LaMg2Si2 in I4/mmm by SevenNet-l3i5 (machine-learned potential) => volume per atom 21.7 Å³/atom